At the hybrid DFT (HSE06) level, a complex of a carbon-on-oxygen substitution and a lithium interstitial defect in baddeleyite-type HfO2 shows a binding energy (positive = bound) for (C_{O}–Li_{i}) (q = +1) from C_{O} (q = 0) + Li_{i} (q = +1) of 0.48 eV, a binding energy (positive = bound) for (C_{O}–Li_{i}) (q = 0) from C_{O} (q = -1) + Li_{i} (q = +1) of 0.70 eV and a binding energy (positive = bound) for (C_{O}–Li_{i}) (q = -1) from C_{O} (q = -2) + Li_{i} (q = +1) of 0.84 eV.